Calculated properties

compound & system & method & remark & vacancy binding energy, E_b, with a neighbouring Ir vacancy (positive if attractive) [eV] & hopping barrier to a neighbouring vacant Ir site [eV] \\
\hline
Pd on Ir's site in amorphous Ir45Ta55 & mean over sites & r2SCAN meta-GGA & not checked against measurements; a learned potential made the glass; only 2 sites gave a value; sites were chosen for an easy hop of the host's atom & -0.02 & 0.84 \\